At the mBEEF level, Bi-IV (Cmce) ((010) biaxial strain, ε_∥ = -2.25%, ε_⊥ = 0) shows an average DOS within approximately ±0.2 eV of the Fermi level of 0.509 states/eV per atom. According to LDA, LuIrFeB2 (I-4m2) has an average DOS within approximately ±0.2 eV of the Fermi level of 0.668 states/eV per atom. At the revTPSS level, BaZn2Bi2 (I4/mmm) (+1.5% strain along the [110] axis, no transverse cell relaxation) shows an average DOS within approximately ±0.2 eV of the Fermi level of 0.272 states/eV per atom. At the PBEsol level, Ti6GaSi (P-6m2) shows an average DOS within approximately ±0.2 eV of the Fermi level of 0.745 states/eV per atom. According to r²SCAN+D3(BJ), Y3CuO (P4/mbm) has an average DOS within approximately ±0.2 eV of the Fermi level of 0.700 states/eV per atom. At the r²SCAN level, Cd5S2SeTe2 (I4mm) (2 GPa) shows an average DOS within approximately ±0.2 eV of the Fermi level of 0.122 states/eV per atom. At the LDA level, Ti3Au (P4/mmm) shows an average DOS within approximately ±0.2 eV of the Fermi level of 1.060 states/eV per atom and a Fermi-surface average of v_F of 1.911 10⁵ m/s. According to r²SCAN+rVV10, SiMnSe4 (C2/m) (under biaxial strain of -0.5% in the (100) plane) has an average DOS within approximately ±0.2 eV of the Fermi level of 0.122 states/eV per atom, a spin polarization ratio near the Fermi energy of 18.90 %, a highest spin moment of any atom of 3.232 μB, a strain energy per atom of 0.423 meV/atom and an average in-plane stress (tensile positive) of -0.712 GPa. According to LDA, CaAs (P63/mmc) (started as wurtzite) has an average DOS within approximately ±0.2 eV of the Fermi level of 1.434 states/eV per atom, a Fermi-surface average of v_F of 2.198 10⁵ m/s and a relative energy E_rel (reference: P-62m structure) of 548.2 meV/atom. According to AM05, Pt5Au (P4/mmm) has an average DOS within approximately ±0.2 eV of the Fermi level of 1.484 states/eV per atom. According to TM, ZnRhH6 (R-3) has an average DOS within approximately ±0.2 eV of the Fermi level of 0.115 states/eV per atom. At the r²SCAN level, In2N (P6_3mc) (fixed Sc2N cell) shows an average DOS within approximately ±0.2 eV of the Fermi level of 0.216 states/eV per atom. According to r²SCAN, AgCu4CoSn2 (Pmm2) ((010) biaxial strain, ε_∥ = +2%, ε_⊥ = 0) has an average DOS within approximately ±0.2 eV of the Fermi level of 0.485 states/eV per atom, a spin polarization ratio near the Fermi energy of -45.24 %, a highest spin moment of any atom of 1.706 μB, a strain energy per atom of 12.41 meV/atom and an average in-plane stress (tensile positive) of 5.207 GPa. According to r²SCAN, MnCu3Zn4 (P4/mmm) (under biaxial strain of +1.5% in the (100) plane) has an average DOS within approximately ±0.2 eV of the Fermi level of 0.305 states/eV per atom, a spin polarization ratio near the Fermi energy of -12.32 % and a highest spin moment of any atom of 3.781 μB. At the r²SCAN level, VCo3 (I4/mmm) (fixed VPd3 cell) (remark: doubtful) shows an average DOS within approximately ±0.2 eV of the Fermi level of 0.943 states/eV per atom, a Fermi-surface average of v_F of 2.967 10⁵ m/s, a spin polarization ratio near the Fermi energy of -36.71 % and a highest spin moment of any atom of 2.183 μB. According to HSE06, RuCo6Ag3 (P3m1) (+3.6% uniaxial strain parallel to [1-100]) has an average DOS within approximately ±0.2 eV of the Fermi level of 0.319 states/eV per atom, a spin polarization ratio near the Fermi energy of -25.15 % and a highest spin moment of any atom of 2.379 μB. According to r²SCAN+rVV10, SnSe2 (P6_3/mmc) has an average DOS within approximately ±0.2 eV of the Fermi level of 0.370 states/eV per atom. At the r²SCAN level, Cr5Ir (P4/mmm) (remark: doubtful) shows an average DOS within approximately ±0.2 eV of the Fermi level of 0.543 states/eV per atom, a spin polarization ratio near the Fermi energy of 59.27 % and a highest spin moment of any atom of 2.004 μB. At the r²SCAN level, Cs2LiVI6 (P-3m1) (+3% uniaxial strain along [0001], other dimensions held) shows an average DOS within approximately ±0.2 eV of the Fermi level of 0.543 states/eV per atom, a spin polarization ratio near the Fermi energy of 99.96 %, a highest spin moment of any atom of 2.053 μB, a strain energy per atom of 2.526 meV/atom and a uniaxial stress σ (positive in tension) of 0.643 GPa. At the r²SCAN level, YRu2GaC (Cmcm) shows an average DOS within approximately ±0.2 eV of the Fermi level of 0.807 states/eV per atom. According to r²SCAN, TaFeNi2 (P4/mmm) has an average DOS within approximately ±0.2 eV of the Fermi level of 0.465 states/eV per atom, a Fermi-surface average of v_F of 2.513 10⁵ m/s, a spin polarization ratio near the Fermi energy of -89.92 % and a highest spin moment of any atom of 1.513 μB. According to r²SCAN, Zr2Si2CGe3 (Cmm2) has an average DOS within approximately ±0.2 eV of the Fermi level of 0.388 states/eV per atom. According to MVS, FeNiF6 (R-3) (fixed FePdF6 cell) (remark: doubtful: the cells may be in different spin or electronic states, so their differences needn't come from the stated change) has an average DOS within approximately ±0.2 eV of the Fermi level of 0.198 states/eV per atom and a spin polarization ratio near the Fermi energy of 93.05 %. At the r²SCAN level, Ga2As2Se3Te3 (P2/m) (+1% strain along the [010] axis, no transverse cell relaxation) shows an average DOS within approximately ±0.2 eV of the Fermi level of 0.311 states/eV per atom, a strain energy per atom of 0.694 meV/atom and a uniaxial stress σ (positive in tension) of 0.977 GPa.